Simulation summary

compound & symmetry & case & functional & remark & result & measured \\
\hline
CrCuSeTe & P3m1, no. 156 & - & DFT (LDA) & - & D(E) averaged from about 0.2 eV below to about 0.2 eV above E$_F$ 0.258 states/eV per atom; Fermi-surface average of v$_F$ 3.402 10⁵ m/s; spin polarization around the Fermi energy 66.30 %; largest on-site spin moment 3.212 μ_B & - \\
Na$_3$BiSe$_4$ & I$\bar{4}$3m, no. 217 & - & DFT-PBEsol & doubtful & Poisson's ratio from the Hill-averaged bulk and shear moduli 0.416; aggregate shear-wave velocity V$_S$ 0.886 km/s; elastic-constant Debye temperature T$_D$ 101.5 K & - \\
LiInO2 & P4/nmm & +1.5% biaxial strain in the (001) plane & PBE+D3(BJ) & - & volume per atom 12 Å^3/atom & - \\
WGeSi & Cmcm, no. 63 & +0.8% [100] uniaxial strain & PET-OMAD-S (machine-learned potential) & - & volume per atom 14 Å^3/atom & - \\
ZrTiN$_2$ & C2/m, no. 12 & C2/m ordering & DFT (LDA) & - & volume per atom 10 Å^3/atom & - \\
AuIn$_2$Sn$_2$Sb & R3m, no. 160 & - & DFT-r2SCAN & - & unit-cell parameter a 4.521 Å; lattice parameter c 28.18 Å; mass density 7.846 g/cc; avg. NN distance r$_{NN}$ 2.895 Å; shortest center-to-vertex distance in the Sn coordination polyhedron 2.790 Å; longest Sn bond length in the first coordination shell 3.342 Å & - \\
In2GaSb3 & Imm2 & - & DFT-r2SCAN & - & G$_H$ 25.44 GPa; Hill-averaged Young's modulus 64.42 GPa; Poisson's ratio from the Hill-averaged bulk and shear moduli 0.266; empirically predicted hardness H$_V$ 3.841 GPa; polycrystalline longitudinal elastic wave velocity v$_l$ 3.784 km/s; aggregate shear-wave velocity V$_S$ 2.136 km/s & - \\
VO$_2$ (vanadium dioxide) & Fm$\bar{3}$m, no. 225 & external pressure of 6 GPa & DFT-PBE & - & D(E) averaged from about 0.2 eV below to about 0.2 eV above E$_F$ 0.662 states/eV per atom; Fermi-surface average of v$_F$ 1.444 10⁵ m/s; spin polarization around the Fermi energy 100 %; largest on-site spin moment 1.114 μ_B & - \\
EuB2S4 & P21/c & - & PBE+U & - & largest on-site spin moment 6.740 μ_B & - \\
BiGe2SbS5 & - & sheet, on the lattice of InGe2SbS5 & SCAN & doubtful & ionisation energy 5.5 eV & - \\
B3 aluminum phosphide & - & (110)-plane biaxial strain: -2% & DFT-PBEsol & without LO-TO splitting & highest-frequency Γ mode without LO–TO splitting 451 cm^-1 & unstrained AlP (F-43m): zone-centre TO phonon = 54.6 meV, or 440 cm⁻¹ (300 K) \\
CdZnSSe & P3m1, no. 156 & - & MACE-MPA-0 (machine-learned potential) & - & volume per atom 25 Å^3/atom & - \\